Simulation summary

formula; symmetry; functional; result
CaLa₂Rh₄Ga₃; P-4m2, #115; r2SCAN meta-GGA; "absolute value of the nuclear quadrupole coupling constant of lanthanum 28.3 MHz; max. NQR freq. (La) 6.06 MHz"
Tb₂TeS₂; Immm, #71; r2SCAN+rVV10 shifted to the HSE06 gap; "zero-frequency electronic refractive index 2.51; clamped-ion dielectric permittivity ε(∞) 6.29; index of refraction n for 589 nm light 2.75; Δn (long-wavelength limit) 0.271; birefringence Δn at 589 nm 0.418; photon energy hν at the 1 per micron onset of direct absorption 2.88 eV"
silver hexachlororhenate (Ag₂ReCl₆); R-3, #148; r2SCAN+rVV10; conduction-band effective mass 2.70 mₑ
Fe₂NiAl; Immm, #71; r2SCAN meta-GGA; "minimum Ni–Al interatomic distance 2.45 Å; Fe–Fe nearest-neighbor distance 2.46 Å"
GdAg2Si2; I4/mmm; r2SCAN meta-GGA; formation energy from the elements -0.4 eV/atom
EuCrO₄(OH); P2₁/c, #14; r2SCAN meta-GGA; "B/G 1.76; P-wave velocity VP 4.44 km s⁻¹; transverse acoustic velocity 2.53 km s⁻¹; average acoustic velocity 2.81 km s⁻¹; Debye temperature 361 K; minimum lattice contribution to the thermal conductivity 0.98 W/mK"
NaCdZr₂F₁₁; C2/m, #12; r2SCAN meta-GGA; c-axis electron effective mass 1.9 mₑ
Cs₂HgSnCl₆; Fm-3m, #225; r2SCAN+rVV10; "E_above_hull 88 meV per atom; E_coh per atom 2.97 eV/atom; calculated density 4.23 g/cm^3; E_form (SOC) -1.599 eV/atom"
ScAuSi; P6₃mc, #186; r2SCAN meta-GGA; "interband imaginary permittivity ε″ at 0.5 eV 9.8; interband imaginary permittivity ε″ at 0.75 eV 16; interband imaginary permittivity ε″ at 1 eV 13; interband imaginary permittivity ε″ at 1.25 eV 14; interband imaginary permittivity ε″ at 1.5 eV 20; interband imaginary permittivity ε″ at 2 eV 25"
magnesium aluminate (MgAl₂O₄); Imma, #74; r2SCAN shifted to the HSE06 gap; "photon energy hν at the 1 per micron onset of direct absorption 6.70 eV; calculated absorption onset energy minus bandgap 0.07 eV; photon energy hν at the 10 per micron onset of direct absorption 7.56 eV; α at 589 nm (direct transitions only) 0.00 per μm; ideal solar cell efficiency η (thickness L = 0.5 μm, direct absorption) 0.0 %"
Zr₅Zn₃In; P6₃/mcm, #193; r2SCAN meta-GGA; net magnetization 0.0 μ_B/atom
lithium magnesium alanate (LiMgAl₃H₁₂); P2₁/c, #14; r2SCAN meta-GGA; "mean Bader basin volume V_Bader of Li 3.7 Å³; mean Bader basin volume V_Bader of Mg 5.9 Å³; mean Bader basin volume V_Bader of Al 6.0 Å³; mean Bader basin volume V_Bader of H 14.9 Å³"
C24H14F12N4O8Rh2; P-1; HSE06 hybrid DFT; calculated band gap Eg 1.5 eV
Ca₃Ce₂ZrN₆; C2/m, #12; r2SCAN meta-GGA; formation energy from the elements -1.6 eV/atom
Fe₂IrGe; F-43m, #216; r2SCAN meta-GGA; "n(Ge 4p) per atom summed over filled states 3.1; centre of gravity of the occupied Ge 4p states with respect to the Fermi energy -5.18 eV"
MgZr₅Ni₆; Immm, #71; r2SCAN meta-GGA; "n(Zr 4d) per atom summed over filled states 3.2; centre of gravity of the occupied Zr 4d states with respect to the Fermi energy -2.55 eV; n(Ni 3d) per atom summed over filled states 8.8; centre of gravity of the occupied Ni 3d states with respect to the Fermi energy -2.23 eV"